First-principles data

| Compound | Symmetry | System | Functional | Remark | Result |
|---|---|---|---|---|---|
| titanium disilicide | Cmcm, orthorhombic | Fe_Si defect, most stable of the symmetry-inequivalent sites | r2SCAN | - | Bader charge on Fe -0.11 e; Fe magnetic moment 2.61 μ_B; trace of the relaxation volume tensor 1.2 Å³; d_min(Fe-Si) 2.45 Å; d_min(Fe-Ti) 2.60 Å |
| an extra Fe atom in amorphous Al2O3 | - | charge +2, mean over cells | r2SCAN | a learned potential made the glass | QTAIM charge of Fe at the transition state of migration 1.32 e; N↑ − N↓ at the saddle point of migration 4 μ_B; NN distance of Fe (migration transition state, TS) 1.94 Å; strain energy of the glass at the transition state of migration 3.72 eV |